Simulation summary

[RPBE at r2SCAN's lattice] diamond cubic Si (space group Fd-3m), B on Si's site next to Pt on Si's site, charge -1, Cs symmetry: minimum B-Si bond distance at the defect in the 64-site cell with one k-point = 2.000 Å